Computed values

Compound; Space group; Case; observed; Theory; Remark; Result
wurtzite GaBi; P63mc; at 2 GPa; -; LAK; -; volume per atom 33.0 Å³/atom
rhombohedral Hf2 O1 Si1; R-3m, No. 166; -; -; TPSS; -; Fermi velocity averaged over the Fermi surface 3.757 10⁵ m/s
trigonal Bi1 O6 Pb1 Sb1; P312, No. 149; -; -; MACE-MPA-0 (machine-learned potential); -; compression modulus 80 GPa
rhombohedral molybdenum zirconium titanium nitride Mo2Zr2TiN5; R-3m, No. 166; -; -; rev-vdW-DF2; doubtful: it includes the strain energy of another functional's geometry; heat of formation -1.26 eV atom⁻¹
trigonal magnesium cadmium mercury selenide MgCdHgSe3; P3m1, No. 156; +1.6% biaxial strain in the (11-20) plane, other dimensions held; -; PBEsol+D3(BJ); -; electron effective mass 0.05 m_e
tetragonal lanthanum scandium aluminum oxide La2ScAlO6; P4/mmm, No. 123; at 7.5 GPa; -; HSE03; -; computed VBM–CBM gap 4.15 eV
rock-salt TiC; Fm-3m, No. 225; +1% biaxial strain in the (111) plane; -; MEAM (force field); -; lowest zone-center optical phonon frequency (negative if imaginary) 690.1 cm^-1
tetragonal yttrium indium aluminum nitride YInAl2N4; P4/mmm, No. 123; on the lattice of ScInAl2N4; -; DFT (PBEsol); -; "elastic constant C33 487.8 GPa; elastic constant C44 165.9 GPa; Poisson's ratio (Hill) 0.251; polycrystalline longitudinal elastic wave velocity vl 9.036 km s⁻¹; polycrystalline transverse sound velocity 5.208 km s⁻¹; Debye temperature from elastic constants 790.2 K"
Co2CrSi; Fm-3m; -; -; DFT (PBE); -; compression modulus 226 GPa
dhcp Au; -; started as P63/mmc; -; RPBE; -; "density of states within about 0.2 eV of the Fermi energy 0.288 states/eV per atom; Fermi velocity averaged over the Fermi surface 13.59 10⁵ m/s; total energy with respect to the face-centered cubic phase -0.26 meV per atom"
monoclinic magnesium zinc oxide MgZn3O4; Pm, No. 6; +1.5% biaxial strain in the (010) plane; -; rigid-ion Morse (force field); -; volume per atom 12.0 Å³/atom
rhombohedral Cd5 S3 Se2; R3m, No. 160; -; -; HSEsol; -; computed VBM–CBM gap 1.49 eV
monoclinic C4 N4 Nb7 Ta1; C2, No. 5; +1.6% biaxial strain in the (001) plane; -; DFT (r2SCAN); -; volume per atom 11.4 Å³/atom
orthorhombic intermetallic MnFeCo2Ni4; Pmm2, No. 25; -; -; DFT (PBE); -; magnetization M 1.45 μB/atom
double perovskite Ba2ScNbO6; -; -; Ba2ScNbO6 (phase not stated): static permittivity = 35.7 (ceramic, microwave); DFT (PBE); doubtful; static dielectric constant ε0 63.3
orthorhombic scandium aluminum gallium nitride Sc3AlGaN5; Imm2, No. 44; -; -; DFT (PBE); -; longest Ga–X distance (X = first-shell neighbor) 2.233 Å
rhombohedral zinc lead oxide Zn3PbO4; R3m, No. 160; -; -; rev-vdW-DF2; -; computed direct band gap 0.938 eV
tetragonal cesium sodium cobalt fluoride CsNa2CoF5; P4/mbm, No. 127; -; -; PBE+U; -; computed band gap on the k-point mesh, which may exceed the true gap (0 if below 0.1 eV) 2.97 eV
monoclinic lanthanum scandium indium nitride LaSc4InN6; C2/m, No. 12; -; -; PET-OMAD-S (machine-learned potential); -; compression modulus 160 GPa
Bi2OTeCl2; P-4m2; -; -; SevenNet-l3i5 (machine-learned potential); -; heat of formation -0.43 eV atom⁻¹
tetragonal PbTiO3; P4mm; -; -; AM05; doubtful: it relaxed to a cell whose proportions differ from the given one's by over 8%; computed VBM–CBM gap 1.81 eV
trigonal P1 S1 Te2 Y2; P-3m1, No. 164; at 2 GPa; -; DFT (PBE); -; density of states within about 0.2 eV of the Fermi energy 0.889 states/eV per atom
trigonal Cd3 S2 Se1; P3m1, No. 156; -; -; hybrid DFT (HSE06); -; computed VBM–CBM gap 1.71 eV
1T-TaSe2; -; -; TaSe2 (2H, P63/mmc): band gap = 0 eV (a metal, no gap); DFT (PBE); -; computed VBM–CBM gap 0.00 eV